Compound & Symmetry & Case & Functional & Result \\
\hline
Al6CoIr5 & Cmmm & uniaxial strain ∥ [100]: +2% & DFT (PBE) & d_max from Co to its first coordination shell 2.599 angstrom; mean strain normal to the load axis -0.496 % \\
CoNiSi4 & C2/m & (001) in-plane biaxial strain of +3% & DFT-LDA & d_max from Co to its first coordination shell 2.336 angstrom; lattice strain Δd/d0 of the (001) planes -2.726 % \\
CoIrRu & Imm2 & - & DFT (PBE) & d_max from Co to its first coordination shell 2.676 angstrom \\
CoPtRuSi6 & Imm2 & - & DFT (PBE) & d_max from Co to its first coordination shell 2.325 angstrom \\
Co3Cu3La2 & Pmmm & (001) in-plane biaxial strain of -1.2% & DFT-LDA & d_max from Co to its first coordination shell 2.966 angstrom \\
CoNiSi2 & Pmn21 & -1% biaxial strain in the (001) plane & DFT (PBEsol) & d_max from Co to its first coordination shell 2.720 angstrom; lattice strain Δd/d0 of the (001) planes 0.924 % \\
Fe6Co5Ni & Pmmm & -0.8% uniaxial strain along [010] & DFT (PBE) & d_max from Co to its first coordination shell 2.468 angstrom; mean strain normal to the load axis 0.309 % \\
TaMoIr3Co3 & Amm2 & -1.5% biaxial strain in the (010) plane & DFT (PBEsol) & d_max from Co to its first coordination shell 2.932 angstrom; lattice strain Δd/d0 of the (010) planes 1.223 % \\